{"compound": "α-Al2O3", "space_group": "R-3c", "system": "F on O's site next to F on O's site, charge -2", "method": "DFT-r2SCAN", "remark": "the vacancy's electrons may be shared out unevenly", "Bader partial charge q on one aluminum atom lying 1.7 Å from the defect center [e]": 1.20, "Bader partial charge q on one aluminum atom lying 1.8 Å from the defect center [e]": 2.41, "Bader partial charge q on one aluminum atom lying 1.9 Å from the defect center [e]": 2.52, "Bader partial charge q on one aluminum atom lying 2.3 Å from the defect center [e]": 2.12, "Bader partial charge q on one oxygen atom lying 2.5 Å from the defect center [e]": -1.68, "Bader partial charge q on one oxygen atom lying 2.6 Å from the defect center [e]": -1.65}